Simulation summary

Calculations on the band of the antisymmetric deformation of CH3 bonded to C (2 modes per cell) at the reacting site after the step O-MoCl4* + AlEt3 → O-MoEtCl3* + AlEt2Cl (earlier: MoCl5 binds at O-H and loses Cl as HCl) on α-cristobalite SiO₂(101) surface with 4.9 single silanol groups per nm² (simulation cell of 1.6 nm²) with r2SCAN+rVV10 (remark: such values missed their lab check in r2SCAN+rVV10; the product may have lower forms) yield an intensity-weighted harmonic frequency ΣI_iω_i/ΣI_i of 1473 cm⁻¹ and a harmonic frequency of the deuterated isotopologue (D replacing H) of 1060 cm⁻¹. With r2SCAN+rVV10, we obtain for the band of the symmetric Mo-O stretch of O bonded to Hf and Mo (one mode per cell) at the reacting site after the step O-H* + MoO2Cl2 → O-MoO2Cl* + HCl on OH-covered monoclinic HfO₂(1̄11) (2.3 terminal OH nm⁻², 2.3 bridging OH nm⁻²) (simulation cell of 1.3 nm²) (remark: such values missed their lab check in r2SCAN+rVV10; the product may have lower forms) a harmonic vibrational wavenumber ν̃ of 877 cm⁻¹ and a harmonic frequency of the deuterated isotopologue (D replacing H) of 877 cm⁻¹.